First-principles data

compound, space group, case, method, remark, surface energy γ [J m-2]
K-Co-Ga compound KCoGa₆, "P4/mmm, No. 123", (103) surface, r2SCAN+rVV10, -, 0.90
CdSnO3, Pnma, (001) surface, r2SCAN, -, 1.30
sodium silver tin telluride NaAgSnTe₂, "P4/nmm, No. 129", (111) surface, r2SCAN+rVV10, -, 0.43
TaPtAl, F-43m, (111) surface, r2SCAN, may be polar, 2.17
Pt2B, P63/mmc, (10-10) surface, r2SCAN, -, 1.21
hexagonal WSi2, P6222, (0001) surface, r2SCAN, -, 2.03
Sc5Ta3N10, C2/m, (10-1) surface, r2SCAN, -, 1.28
terbium lutetium iron silicide TbLu₃Fe₄Si₈, "Pm, No. 6", "(101̄) surface, spin-restricted", r2SCAN, -, 1.80
(0001)-oriented Ge₃Se₅ surface, "P3̄m1, No. 164", -, r2SCAN, -, 0.05
zinc titanium oxide Zn₂Ti₃O₈, "P2₁/c, No. 14", (100) surface, r2SCAN, -, 0.98
(102)-oriented ReSiB surface, "I4mm, No. 107", -, r2SCAN, -, 2.61
BaTiN2, P21/c, (100) surface, r2SCAN, -, 0.51
Sr-Zn compound SrZn₁₂, "Ima2, No. 46", (110) surface, r2SCAN, -, 0.93
(001)-oriented Nb₄MoGe₅Sb₅ surface, "P4/nmm, No. 129", terminated at a different atomic plane, r2SCAN, -, 0.94
Y-Hf compound Y₂Hf₃, "Cmcm, No. 63", (100) surface, r2SCAN, -, 0.71
(101̄0)-oriented C40 TaSi₂ surface, -, -, r2SCAN, -, 2.40
(202̄1)-oriented GaSiCN surface, "P3m1, No. 156", -, r2SCAN, may be polar, 2.98
(010)-oriented Ba₃FeSi₂O₈ surface, "C2/m, No. 12", -, r2SCAN, -, 0.69
Cu-Ag-Au compound CuAgAu₂, "P4/mmm, No. 123", (102) surface, r2SCAN, -, 1.01
tantalum carbide Ta₄C₅, "I4/m, No. 87", (130) surface, r2SCAN, -, 1.51
lithium barium aluminum nitride LiBaAl₃N₄, "P4₂/m, No. 84", (110) surface, r2SCAN+rVV10, -, 1.27
Mg-Rh-Hg compound Mg₅Rh₄Hg₂, "P4/mmm, No. 123", (001) surface, r2SCAN, -, 0.34
(111̄)-oriented Se₅S surface, "C2, No. 5", -, r2SCAN+rVV10, may be polar, 0.22
Cu-Al compound CuAl, "Pmma, No. 51", (100) surface, r2SCAN, -, 0.89
NaHf4GaPb2N2, P63/mmc, (0001) surface, r2SCAN, -, 0.39
(111)-oriented L12 TiPt₃ surface, "Pm3̄m, No. 221", -, r2SCAN, -, 1.84
Rb3W2Si2N8, P-4m2, (101) surface, r2SCAN, -, 0.92
Rb2HgCd2Te4, Ibam, (001) surface, r2SCAN+rVV10, may be polar, 0.64
Nb-Pt-Al compound NbPtAl, "F4̄3m, No. 216", (110) surface, r2SCAN, -, 2.38
(100)-oriented Pt₄Ge₂SiB surface, "P2₁, No. 4", -, PBEsol, -, 0.97
zirconium titanium nitride ZrTi₄N₅, "I4/m, No. 87", (310) surface, r2SCAN, -, 1.48
lanthanum manganese titanium oxide LaMn₃Ti₄O₁₂, "Im3̄, No. 204", (100) surface, r2SCAN, perhaps lowered by a distortion, 1.41